Calculated properties

Crystal  Space group  Theory  Result
CdAl$_4$As$_4$S  R3m  DD-PBE0  computed widest gap near the Fermi level 2.295 eV; computed gap between filled and empty levels 2.295 eV
Ca2SF2  P-3m1  GGA-PBEsol  computed band gap 3.59 eV